1. RhSn in P213: DFT (r2SCAN) bulk modulus 160 GPa
2. Sn2CdHgLi4S8 in Pm, monoclinic: r²SCAN+rVV10 volume 22.5 Å³/atom
3. Ni16Pt15AuGe7Si24B in P1: DFT (r2SCAN) bulk modulus 173 GPa
4. InSc2O in Cmcm, orthorhombic: r²SCAN+rVV10 bulk modulus 102 GPa
5. Cd2Ca5Sr2Se3S6 in P-3m1, trigonal: hybrid DFT (HSE06) computed band gap 2.13 eV
6. Mg3Be12Sc2N12 in P-31m: DFT (r2SCAN) shear modulus 176 GPa, Young's modulus 410 GPa
7. scheelite-type sodium perrhenate: r²SCAN+rVV10 shear modulus 19 GPa, Young's modulus 50 GPa
8. ReCuAgCl6 in P21, monoclinic: r²SCAN+rVV10 density 4.68 g/cm³, energy above competing phases 30 meV/atom, cohesive energy 3.37 eV/atom
9. Au2CuZr6 (133) in Fmmm, orthorhombic: DFT (r2SCAN) surface energy 1.61 J/m2
10. HfSe in I41md, tetragonal: r²SCAN+rVV10 formation energy -1.34 eV/atom
11. PaNdO4 in P4/mmm, tetragonal: DFT (r2SCAN) shear modulus 78 GPa, Young's modulus 208 GPa
12. Zr2ScKO2N2 (0001) in R-3m, rhombohedral: DFT (r2SCAN) work function 2.80 eV
13. GaIn3Pt4Ta4 in P-43m, cubic: evGW0 from r²SCAN least direct gap by evGW0 1.45 eV
14. FeK8Sb7S16 in C2, monoclinic: hybrid DFT (HSE06) computed band gap with spin-orbit coupling 1.85 eV
15. SnGe7 (100) in P-43m, cubic: DFT (r2SCAN) surface energy 0.99 J/m2
16. LaBN2 (01-1) in P-1, triclinic: DFT (r2SCAN) surface energy 1.18 J/m2